Crystal; System; Functional; Shortest bond from adsorbate N to surface Mo [Å]
ZrCp(NMe2)3 adsorbed on bare Mo(110); undissociated, 0.89 molecules/nm²; rev-vdW-DF2; 2.25